Calculated properties

HSE gives a chromium substitutional on aluminum (CrAl) in wurtzite aluminum nitride (space group P6$_3$mc) (charge 0, spin 3/2, about Cs symmetry, nucleus: Cr with 4 N at 1.95 to 1.98 Å, part of the defect and with the most spin) (remark: transition-metal guests' couplings missed their lab check; the orbital term is left out, and may be large) a ⁵³Cr A-tensor principal component of smallest magnitude of 16.8 MHz, a ⁵³Cr A-tensor principal component of second-largest magnitude of 18.4 MHz, a largest-magnitude principal value of the ⁵³Cr hyperfine tensor of 31.0 MHz and a core contribution to the hyperfine constant A$_{iso}$(⁵³Cr) of 51.3 MHz.